DFT results

| crystal | symmetry | case | method | remark | result |
|---|---|---|---|---|---|
| L12 FeNi3 | - | [001] axis strained by +1.5%, remaining dimensions unchanged | SevenNet-0 (machine-learned potential) | - | strain energy 1.830 meV atom⁻¹; uniaxial stress (tension positive) 3.546 GPa |
| ordered Ta0.75Nb0.25C | Cmmm | [001] axis strained uniaxially by +1.5% | PBE | doubtful | strain energy 3.977 meV atom⁻¹ |